PBEsol+DMFT run on Mo₂SnC (P6̄m2, hexagonal) finished: long-time d-shell moment in the paramagnet (maximum over sites) = 0.154 μB, largest instantaneous d-electron local moment = 1.768 μB, quasiparticle mass renormalisation = 1.130
PBEsol+DMFT run on PdNiAs (P6̄2m, hexagonal) finished: long-time d-shell moment in the paramagnet (maximum over sites) = 0.068 μB, largest instantaneous d-electron local moment = 0.991 μB, quasiparticle mass renormalisation = 1.218
PBEsol+DMFT run on CuGeF₆ (P1̄, triclinic) finished: long-time d-shell moment in the paramagnet (maximum over sites) = 0.972 μB, largest instantaneous d-electron local moment = 0.988 μB
PBEsol+DMFT run on YRh2NiB (P4/mmm) finished: long-time d-shell moment in the paramagnet (maximum over sites) = 0.017 μB, largest instantaneous d-electron local moment = 1.194 μB
PBEsol+DMFT run on HfVGa (P4/nmm) finished: long-time d-shell moment in the paramagnet (maximum over sites) = 0.351 μB, largest instantaneous d-electron local moment = 1.922 μB, quasiparticle mass renormalisation = 1.246
PBEsol+DMFT run on Pd₂Fe₇ (P3̄1m, trigonal), in the Co₂Fe₇ lattice finished: long-time d-shell moment in the paramagnet (maximum over sites) = 0.909 μB, largest instantaneous d-electron local moment = 1.991 μB, quasiparticle mass renormalisation = 1.921
PBEsol+DMFT run on TiPtAl₂ (Fm3̄m, cubic) finished: long-time d-shell moment in the paramagnet (maximum over sites) = 1.498 μB, largest instantaneous d-electron local moment = 2.123 μB
PBEsol+DMFT run on O1-NiO2 (P-3m1), +4.5% shear strain between [11-20] and [0001] finished: long-time d-shell moment in the paramagnet (maximum over sites) = 0.029 μB, largest instantaneous d-electron local moment = 1.192 μB
PBEsol+DMFT run on Ti4RhAu (P4/mmm) finished: long-time d-shell moment in the paramagnet (maximum over sites) = 0.094 μB, largest instantaneous d-electron local moment = 1.661 μB, quasiparticle mass renormalisation = 1.154
PBEsol+DMFT run on LaRu₂GeP (I4mm, tetragonal), (001) biaxial strain, ε = +1% finished: long-time d-shell moment in the paramagnet (maximum over sites) = 0.000 μB, largest instantaneous d-electron local moment = 1.457 μB, quasiparticle mass renormalisation = 1.072
PBEsol+DMFT run on MoNiAl (P-6m2) finished: long-time d-shell moment in the paramagnet (maximum over sites) = 0.272 μB, largest instantaneous d-electron local moment = 1.802 μB, quasiparticle mass renormalisation = 1.323
PBEsol+DMFT run on TiTa₂CN₂ (P3m1, trigonal), in the TiW₂CN₂ lattice finished: long-time d-shell moment in the paramagnet (maximum over sites) = 0.171 μB, largest instantaneous d-electron local moment = 1.436 μB, quasiparticle mass renormalisation = 1.137
PBEsol+DMFT run on CoO (cobaltous oxide) (Cmc2₁, orthorhombic) finished: long-time d-shell moment in the paramagnet (maximum over sites) = 2.811 μB, largest instantaneous d-electron local moment = 2.845 μB
PBEsol+DMFT run on Fe3CoNi2 (P4/mmm) finished: long-time d-shell moment in the paramagnet (maximum over sites) = 2.089 μB, largest instantaneous d-electron local moment = 2.508 μB
PBEsol+DMFT run on W₂Ni (I4/mcm, tetragonal) finished: long-time d-shell moment in the paramagnet (maximum over sites) = 0.106 μB, largest instantaneous d-electron local moment = 1.095 μB, quasiparticle mass renormalisation = 1.111
PBEsol+DMFT run on alpha-divanadium pentoxide finished: long-time d-shell moment in the paramagnet (maximum over sites) = 0.042 μB, largest instantaneous d-electron local moment = 1.462 μB